ZnSb2 (space group C2/c), (11-1) surface | r²SCAN | E_surf 0.4 J/m^2
bismuth niobium oxide BiNbO4 (space group Pnna), gap: HSE06, wavelength: 365, thickness: 500 | r²SCAN | theoretical Kane energy at the minimum direct band gap 0.04 eV
Al4Sb3As (space group P-43m) | r2SCAN+rVV10 | ΔEf -0.3 eV atom⁻¹
tin fluoride SnF3 (space group P6/mmm) | r2SCAN+rVV10, from the Fermi surface | mean intraband plasma frequency 2.80 eV
copper aluminum telluride CuAlTe2 (space group P-4m2) | r²SCAN | ΔEf -0.4 eV atom⁻¹
titanium vanadium oxide Ti5V2O13 (space group P-1), temperature: 300 | Boltzmann equation in r2SCAN+U | average frequency-normalised phonon broadening at 300 K at the r2SCAN+U level 4.2 % | relative contribution of phonon coherences to the lattice thermal conductivity at 300 K (BTE, r2SCAN+U) 31.51 %
copper zinc oxide Cu2Zn3O5 (space group I-4m2), temperature: 300 | Boltzmann equation in the hybrid HSE06 | average phonon linewidth as a percentage of frequency at 300 K from a BTE calculation at the HSE06 level 1.05 % | relative weight of the Wigner coherence term in κ_lat at 300 K (BTE with the HSE06 hybrid functional) 1.19 %
Mg6Ti3O5N4 (space group P-3m1) | r²SCAN | net magnetization 0.0 μB per atom
rubidium thallium phosphide Rb2TlP7 (space group Cc) | r2SCAN+rVV10 | mass density 3.47 g/cm^3 | ΔE vs. competing phases 18 meV atom⁻¹ | E_coh per atom 3.22 eV atom⁻¹
chalcopyrite BeSnP2, temperature: 300, grain: 20 | Boltzmann equation in PET-MAD, on a structure that the potential relaxed and DFT didn't | coherence (tunnelling) conductivity normalised to total κL at 300 K (BTE, MLIP force constants) 0.32 % | 4ph share of the total scattering rate of heat-carrying phonons at 300 K (phonon BTE with an ML potential) 7.4 % | cutoff MFP giving half of the total lattice thermal conductivity at 300 K by the BTE with a machine-learned force field 402.9 nm | κ_lat (a axis, 300 K, MLIP-BTE) 34.04 W/(m·K) | phononic thermal conductivity κph parallel to the crystallographic b axis at 300 K from the BTE with a machine learning potential (MLP) 34.04 W/(m·K) | lattice thermal conductivity along [001] at 300 K obtained by solving the BTE with MLIP force constants 30.96 W/(m·K)
scandium niobium oxide ScNb3O6 (space group P6322), temperature: 300 | r²SCAN | κL,c(300 K) from DFT (r2SCAN) + phonon BTE 11.65 W/(m·K)
molybdenum osmium nitride Mo2Os2N (space group P63/mmc) | vdW-DF-cx | volume per atom 13 A^3/atom
cesium cadmium indium antimonide CsCdInSb2 (space group P3m1) | r2SCAN+rVV10 | mass density 5.55 g/cm^3 | E_coh per atom 2.47 eV atom⁻¹ | electronic DOS g(EF) 0.07 per eV per atom
KCa2CuV2O8 (space group P-1) | HSE06 | ΔEf -2.5 eV atom⁻¹
iron gallium nitride Fe2Ga3N5 (space group Cmc21) | r²SCAN | ΔEf -0.4 eV atom⁻¹
lithium copper oxide LiCuO2 (space group C2/m), temperature: 600, bands: hse06, doping: 21 | Boltzmann transport at a constant relaxation time (r2SCAN's bands fitted to HSE06's, with spin-orbit coupling) | p-type Seebeck coefficient S (CRTA, p = 10²¹ cm⁻³, T = 600 K) 212 uV/K | conductivity effective mass m*c at 600 K for a hole concentration of 10²¹ cm⁻³ 2.60 mₑ | Nv*K* at 600 K for a hole density of 10²¹ cm⁻³ 2.9 | maximum p-type power factor at 600 K (τ = 10 fs) 48.9 μW/(cm K²) | maximum p-type power factor along the best axis at 600 K (τ = 10 fs) 68.5 μW/(cm K²) | best-to-worst-axis S²σ ratio at 600 K, at the hole concentration that maximizes the best-axis S²σ 2.4
lanthanum hafnium oxide La4Hf3O12 (space group R-3), (11-26) face | r²SCAN | E_surf 1.3 J/m^2
Fe2MnGa (space group Fm-3m) | OFR2 | net magnetization 0.0 μB per atom
thulium sulfide Tm3S2 (space group R-3m) | r²SCAN (remark: 4f moments left out) | largest atom-resolved magnetic moment 0.12 μB | μ_0M_s 0.08 T | absolute value of the spin polarization at EF 39 % | FM stabilisation energy against the most favourable competing order 9 meV per magnetic atom
tetragonal BaTiO3 (space group P4mm) | r2SCAN+rVV10 | theoretical Kane energy at the minimum direct band gap 1.68 eV
OsGeSi (space group P4mm) | PBEsol | volume per atom 15 A^3/atom
HfTaCo (space group P4/mbm), (211) surface, no spin | r²SCAN | E_surf 2.3 J/m^2
Cu5(AsO4)3 (space group C2/c) | r2SCAN+U | theoretical band gap 0.8 eV
ScHfB4 (space group P6/mmm) | r²SCAN | bulk modulus 224 GPa